- phosphorus at a Σ = 17 (410)[001] symmetrical tilt boundary in an fcc copper bicrystal, Γ = 1/0.79 atoms/nm²: DFT (r2SCAN) (remark: not checked against measurements) segregation energy to the free surface, referenced to a substitutional solute in bulk Cu, without solute migration to another surface site after cleavage (negative favours segregation) -1.59 eV